{"compound": "H/Si(100)-(2×1) with one H at each end of every dimer", "system": "reaction Si-H* + SiH2(NEt2)2 → Si-NEt2* + SiH3(NEt2) (ligand's swap with surface hydrogen), A_cell = 1.18 nm²", "method": "HSE06-D3(BJ)//r2SCAN+rVV10", "remark": "crowded by its periodic images; its k-points omit Γ, so the gap may be too wide", "computed thin-slab Eg at the TS including surface states [eV]": 2.10}
{"compound": "otherwise clean Si(001)-(2×1) surface whose top layer is Ge", "system": "reaction AsH* → As* + H* (decomposition of an adsorbed fragment; the group's H moves to a surface Ge atom that is two bonds from its site) bridging the two atoms of one dimer (Ge and Ge), A_cell = 2.36 nm²", "method": "HSE06-D3(BJ)//r2SCAN+rVV10", "remark": "its k-points omit Γ, so the gap may be too wide; the path was followed in a higher electronic state", "computed band gap Eg of the thin slab with its surface states in the product-adsorbed configuration [eV]": 0.90}
{"compound": "SiO2(101) (α-cristobalite, 4.9 single silanols/nm²)", "system": "reaction O-GaMe2* + OH → O-GaMe(CH2)* + H2O (hydrogen abstraction by a radical; following O-H* + GaMe3 → O-GaMe2* + CH4; the grafted Ga is bonded to one O and one OH of the surface), A_cell = 1.63 nm²", "method": "HSE06-D3(BJ)//r2SCAN+rVV10", "remark": "the saddle may be that of another motion", "computed thin-slab Eg at the TS including surface states [eV]": 2.89}
{"compound": "otherwise bare AlN(11-20) surface", "system": "reaction C2H5* + H* → C2H6(g) (recombinative desorption) at two bonded surface atoms (Al-C2H5 and N-H), A_cell = 1.07 nm²", "method": "HSE06-D3(BJ)//r2SCAN+rVV10", "remark": "its k-points omit Γ, so the gap may be too wide", "computed thin-slab band gap including surface states before the reaction [eV]": 4.04, "position of the slab's highest filled level on the vacuum scale prior to the reaction step [eV]": -6.12, "energy of the slab's lowest unoccupied state relative to the vacuum level before reaction [eV]": -2.08, "computed thin-slab Eg at the TS including surface states [eV]": 4.49, "computed HOMO–LUMO gap of the thin slab after reaction (including surface states, any gaseous by-product removed) [eV]": 4.74, "highest occupied level of the slab relative to the vacuum level after the reaction and removal of any gaseous product [eV]": -6.55}
{"compound": "clean 2×2-reconstructed AlN(0001) with aluminum adatoms", "system": "neutral Sb atom on N's site, A_cell = 1.00 nm²", "method": "r2SCAN+rVV10", "remark": "includes a rearrangement of the surface; its k-points omit Γ, so the gap may be too wide", "computed thin-slab energy gap incl. surface states, Sb in 6th layer [eV]": 1.46}
{"compound": "hydroxylated α-Al2O3(0001) slab carrying 15.3 bridging OH groups per square nanometre", "system": "reaction O-H* + SnMe4 → O-SnMe3* + CH4 (first ligand exchange), A_cell = 1.37 nm²", "method": "HSE06-D3(BJ)//r2SCAN+rVV10", "computed thin-slab band gap including surface states before the reaction [eV]": 5.65, "position of the slab's highest filled level on the vacuum scale prior to the reaction step [eV]": -6.32, "energy of the slab's lowest unoccupied state relative to the vacuum level before reaction [eV]": -0.67, "computed thin-slab Eg at the TS including surface states [eV]": 3.90, "computed HOMO–LUMO gap of the thin slab after reaction (including surface states, any gaseous by-product removed) [eV]": 5.47, "highest occupied level of the slab relative to the vacuum level after the reaction and removal of any gaseous product [eV]": -6.28}
{"compound": "bare monoclinic ZrO2(001)", "system": "etch step HF(g) → F (on 1 Zr) + H (on 1 O), with the surface's Zr-O formed, and Zr-O parted (HF splitting its H-F bond, starting over Zr and O), 1.07 nm² cell", "method": "HSE06-D3(BJ)//r2SCAN+rVV10", "remark": "the surface is metastable, as it has a lower form", "computed band gap of the thin slab before the reaction step, including surface states [eV]": 5.05, "vacuum-referenced highest occupied eigenvalue of the slab prior to the step [eV]": -8.05, "slab LUMO energy vs. vacuum before the reaction step [eV]": -3.00, "computed energy gap Eg of the thin slab with its surface states after reaction, before product desorption [eV]": 5.02}
{"compound": "Ge(111) surface with each topmost Ge atom bonded to one H atom", "system": "etch step (*Ge)SiHF2 + HF(g) + H2O(g) → *GeH + H2O(g) + SiHF3(g) (HF breaking the last Si-Ge back bond, with H2O as the proton's relay), A_cell = 1.25 nm²", "method": "HSE06-D3(BJ)//r2SCAN+rVV10", "remark": "its k-points omit Γ, so the gap may be too wide; other bonds change too", "computed HOMO–LUMO gap of the thin slab after the step (including surface states, any gaseous product removed) [eV]": 1.82, "highest occupied energy level of the slab relative to vacuum after the reaction step and removal of any gaseous product [eV]": -4.87, "slab LUMO energy vs. vacuum after reaction, with any gas-phase product removed [eV]": -3.05}
{"compound": "β-Si3N4(0001) with 6.0 NH2 and 6.0 NH per nm²", "system": "etch step (*N)TiF3 + H2O(g) → *NH + TiF3(OH)(g) (H2O breaking the last Ti-N back bond; once the site has reacted with 2 HF; Ti in place of the reacting Si atom; the site also has a dative bond to *NH; the site also has a dative bond to *NH2), 1.50 nm² cell", "method": "HSE06-D3(BJ)//r2SCAN+rVV10", "remark": "the reference surface relaxed to a lower form", "computed band gap of the thin slab before the reaction step, including surface states [eV]": 3.58, "vacuum-referenced highest occupied eigenvalue of the slab prior to the step [eV]": -5.54, "slab LUMO energy vs. vacuum before the reaction step [eV]": -1.96}
{"compound": "GaN(10-10) with each topmost Ga capped by one NH2 and each topmost N by one H", "system": "etch step *Ga + *NH2 + HI(g) → *Ga-I + NH3(g) (HI turning NH2 into NH3), A_cell = 0.99 nm²", "method": "HSE06-D3(BJ)//r2SCAN+rVV10", "computed band gap of the thin slab before the reaction step, including surface states [eV]": 3.57, "vacuum-referenced highest occupied eigenvalue of the slab prior to the step [eV]": -5.73, "slab LUMO energy vs. vacuum before the reaction step [eV]": -2.15, "computed HOMO–LUMO gap of the thin slab after the step (including surface states, any gaseous product removed) [eV]": 3.58, "highest occupied energy level of the slab relative to vacuum after the reaction step and removal of any gaseous product [eV]": -6.20, "slab LUMO energy vs. vacuum after reaction, with any gas-phase product removed [eV]": -2.62}
{"compound": "clean (11-20) surface of AlN", "system": "neutral Zn atom on Al's site, A_cell = 1.07 nm²", "method": "r2SCAN+rVV10", "remark": "its k-points omit Γ, so the gap may be too wide", "computed gap of the thin slab with its surface states (with Zn in the third atomic layer) [eV]": 0.31, "computed gap of the thin slab with its surface states (with Zn in the fourth atomic layer) [eV]": 0.28}
{"compound": "hydroxylated MgO(111), with 13.1 bridging OH per nm²", "system": "reaction O-H* + Ti(NMe2)4 → O-Ti(NMe2)3* + HNMe2 (first ligand exchange), A_cell = 0.91 nm²", "method": "r2SCAN+rVV10", "remark": "crowded by its periodic images", "computed thin-slab Eg at the TS including surface states [eV]": 2.52}
{"compound": "clean GaAs(110) surface", "system": "etch step *AsH2 + *AsH → *As + AsH3(g) (AsH3 forming from AsH2 and a neighbouring AsH; once the site has reacted with 3 HBr), A_cell = 1.35 nm²", "method": "HSE06-D3(BJ)//r2SCAN+rVV10", "remark": "its k-points omit Γ, so the gap may be too wide; the initial surface may have a lower form", "computed band gap of the thin slab before the reaction step, including surface states [eV]": 2.11, "vacuum-referenced highest occupied eigenvalue of the slab prior to the step [eV]": -6.25, "slab LUMO energy vs. vacuum before the reaction step [eV]": -4.14}
{"compound": "a-Si2N2O (1.7 NH2 nm⁻², 3.4 OH nm⁻², 3.4 NH nm⁻²)", "system": "etch step (*NH)2(*O)Si(OH) + H2O(g) → (*NH)2Si(OH)2 + *OH (H2O breaking the Si-O back bond), at the silicon atom that originally has 1.62 and 1.66 Å Si-O bonds and 1.70 and 1.73 Å Si-N bonds, losing the 1.66 Å bond, 1.18 nm² per cell", "method": "HSE06-D3(BJ)//r2SCAN+rVV10", "remark": "one patch of a glass that a learned potential made; one site of one small amorphous model; the surface is metastable, as it has a lower form", "computed band gap of the thin slab before the reaction step, including surface states [eV]": 5.19, "vacuum-referenced highest occupied eigenvalue of the slab prior to the step [eV]": -6.25, "slab LUMO energy vs. vacuum before the reaction step [eV]": -1.06, "computed Eg of the thin slab at the TS, surface states included [eV]": 5.07}
{"compound": "H-covered Si(001)-2×1, strained by −3.0% in its plane", "system": "neutral In atom on Si's site, 2.22 nm² cell", "method": "r2SCAN+rVV10", "remark": "its k-points omit Γ, so the gap may be too wide", "computed gap of the thin slab with its surface states (with In in the top atomic layer, without that site's H) [eV]": 1.04}
{"compound": "clean (110) surface of InP", "system": "reaction As4(g) → As4* (adsorption of a growth species), A_cell = 1.47 nm²", "method": "HSE06-D3(BJ)//r2SCAN+rVV10", "remark": "its k-points omit Γ, so the gap may be too wide", "computed HOMO–LUMO gap of the slab, surface states included, before adsorption [eV]": 2.38, "vacuum-aligned HOMO energy of the slab before adsorption [eV]": -5.83, "E_LUMO − E_vac of the slab before adsorption [eV]": -3.46, "computed HOMO–LUMO gap of the slab with the molecule adsorbed [eV]": 2.29, "top of the occupied states of the slab with the molecule adsorbed, relative to vacuum [eV]": -5.47, "E_LUMO − E_vac of the slab with the molecule adsorbed [eV]": -3.18}